First-principles data

## amorphous HfO<sub>2</sub> surface with 6.7 F atoms per nm², butanethiol adsorbed, 1.19 nm² supercell
rev-vdW-DF2//r²SCAN+rVV10 results
remark: not checked against measurements; includes a rearrangement of the surface; one patch of a glass that a learned potential made; the slab has a lower form
molecular adsorption energy (negative if bound): -1.18 eV

## amorphous In-Ga mixed oxide with a molar In-to-Ga ratio of 1:5, Ga atom (bonded to 4 O; 3.43 Å from the defect) at an O vacancy holding two H (charge 0; as two H on metals; the missing O was bonded to 3 Ga; nearest metals Ga at 2.0 Å, Ga at 2.0 Å, Ga at 2.5 Å, Ga at 3.2 Å and Ga at 3.6 Å)
r2SCAN results
remark: not checked against measurements; a learned potential made the glass; with the core hole its sign may differ
initial-state Ga 1s binding-energy shift (relative to its element's mean in the defect-free film): -0.14 eV
initial-state Ga 1s binding-energy shift (relative to the same atom without the defect): -0.07 eV

## SiMe3(NMe2) adsorbed on bare AlN(10-10), molecularly adsorbed at 1.08 per nm²
ωB97M-V//r²SCAN+rVV10 results
remark: not checked against measurements; at best metastable, as a reacted form is lower in r2SCAN+rVV10
adsorption energy (negative if bound): -2.06 eV

## Si<sub>28</sub>B<sub>6</sub>P<sub>4</sub>O<sub>75</sub> model of BPSG with three B and two P for every 14 Si, reaction P=O + H2O → P(OH)-OH of one molecule with one P=O bond, at one 1.46 Å bond picked for a low product, with the attacked P bonded to 4 O, and the double bond's O to 1 P, with the molecule beside it, before it reacts
r²SCAN+rVV10 results
remark: the glass is a bond-switching model; other bonds change too
Bader charge of the attacked P: 3.79 e
Bader charge of the double bond's O: -1.48 e
Bader charge of the molecule's O: -1.37 e
Bader charge of the transferred H: 0.68 e

## standard-density a-SiO<sub>2</sub> network prepared by the bond-switch technique, one Ar atom, one amorphous cell, at its Si8O8 ring bottleneck, nearest atom 2.03 Å from the center in the gas-free matrix, minimum penetrant–matrix distance Ar–O 2.62 Å
PBE0-D3(BJ) on r²SCAN+rVV10 geometries results
remark: the same calculation in r2SCAN+rVV10 missed its lab check on average over such films; the glass is a bond-switching model
barrier to permeation (highest point of the easiest path through the glass, relative to the free gas): 1.30 eV
barrier to diffusion (highest point of the easiest path through the glass, relative to the lowest site): 1.53 eV

## SiHCl<sub>3</sub>_ads → SiCl<sub>3</sub>_ads + H_ads on silicon-terminated TiSi<sub>2</sub>(111) with the C54 structure
r²SCAN+rVV10//rev-vdW-DF2 results
remark: the same calculation in rev-vdW-DF2 missed its lab check; an earlier saddle may be higher; only an estimate, as no saddle converged; the top lies below the separated reactants or products
energy of the transition state relative to the gas-phase reactant: -0.39 eV

## β-N<sub>4</sub>Si<sub>3</sub>, defect pair of a Si antisite on the N site and a missing N atom, 3-fold Si-coordinated N site (mean distance 1.74 Å) and 3-fold Si-coordinated N site (mean distance 1.74 Å), total magnetic moment 0 μB for q = -2 and 1 μB for q = -3
r2SCAN results
remark: such barriers missed their lab check, and real ones can be far lower
classical capture barrier from the configuration-coordinate curves (electron capture at charge -2): 0.07 eV
Marcus capture barrier (electron capture at charge -2): 0.07 eV

## the reaction Al(CH3)3* + Ti(CH3)Cl3* → Al(CH3)3Cl* + Ti(CH3)Cl2* on Al-terminated γ-TiAl(110)
harmonic transition-state theory on optB88-vdW//rev-vdW-DF2 results
remark: the same calculation in rev-vdW-DF2 missed its lab check on barriers; close to its periodic image, so may depend on the cell's size; only an estimate, as no saddle converged; further bonds break past the saddle
log10 of the forward rate constant in s⁻¹ (200 °C, per site at unit coverages): -1.3
log10 of the forward rate constant in s⁻¹ (300 °C, per site at unit coverages): 1.1
log10 of the forward rate constant in s⁻¹ (400 °C, per site at unit coverages): 2.7
log10 of the backward rate constant in s⁻¹ (300 °C, per site at unit coverages): 5.1

## gaseous Rh(NH2)(chd)⁺, doublet, cation of: amido(1,3-cyclohexadiene)rhodium
ωB97X-D3(BJ) results
zero-point energy: 4.132 eV

## gaseous POI, name: iodooxophosphorus
ωB97X-D3(BJ) results
zero-point energy: 0.121 eV

## organosilicate glass (SiCOH) with CH3/Si = 1/3 (Si<sub>30</sub>C<sub>10</sub>O<sub>55</sub>H<sub>30</sub> model), reaction Si-O + HF → Si-F + H-O of one molecule with one Si-O bond, in the product structure for one 1.63 Å bond of the attacked SiO4 unit, selected for low transition-state energy, the leaving O bridging 2 Si at an angle of 127°
r²SCAN+rVV10 results
remark: the glass is a bond-switching model
Bader charge of the attacked Si: 3.28 e
Bader charge of the leaving O: -1.49 e
Bader charge of the molecule's F: -0.85 e
Bader charge of the transferred H: 0.68 e

## Si, defect pair of a N substitutional and an O interstitial defect, charge 0, spin 1/2, about C1 symmetry, nucleus: Si with 4 Si at 2.35 to 2.36 Å, 3.72 Å from the atom with the most spin
HSE06 results
net spin on the atom (in its Voronoi cell): 0.035 electrons
net s spin on the atom (in its PAW sphere): 0.004 electrons
net p spin on the atom (in its PAW sphere): 0.011 electrons
net d spin on the atom (in its PAW sphere): 0.002 electrons

## I atom elimination from InBr<sub>2</sub>I upon gas-phase electron capture to leave the InBr<sub>2</sub>⁻ anion
PBE0-D3(BJ)//ωB97X-D3(BJ) results
remark: not checked against measurements
thermochemical threshold energy at 0 K: -0.64 eV

## thermal AB-cycle ALD of MoSi<sub>2</sub> (A = MoCl<sub>4</sub>, B = SiH<sub>2</sub>I<sub>2</sub>) on Si-terminated tetragonal MoSi<sub>2</sub>(112), doses: 10 Pa for 2 s then 100 Pa for 10 s, with 5 s purges
a mean-field microkinetic model on optB88-vdW//rev-vdW-DF2 (worse than guessing on published processes) results
remark: this model missed its lab check; some by-products' volatility is assumed; no growth of MoSi2, with solid MoCl2 favoured; that may be false, as this functional puts deposition too far uphill; not yet steady
net Mo growth per cycle (200 °C): 0.00 atoms/nm²
net Si growth per cycle (200 °C): 0.00 atoms/nm²

## Ge, divacancy, at the measured lattice, charge -3, spin 1/2, about C1 symmetry, nucleus: Ge with 3 Ge at 2.49 to 2.52 Å, with the most spin
r²SCAN on HSE06 geometries results
remark: probably depends on the cell's size; sensitive to the k-mesh
net spin on the atom (in its Voronoi cell): 0.156 electrons

## polar orthorhombic (Pca21) Hf0.5Zr0.5O2 with Sc on 12.5% of the cation sites and Nb on 12.5% of the cation sites, stress-free, one quasi-random Hf12Zr12Sc4Nb4O64 cell, uniform polarization reversal through the tetragonal structure
PBEsol results
remark: not checked against measurements
switching barrier: 52.7 meV per formula unit
energy of the reversed state relative to the start, with the dopants left in place: -1.3 meV per formula unit
spontaneous polarization (half the charge switched along c): 55.6 μC/cm²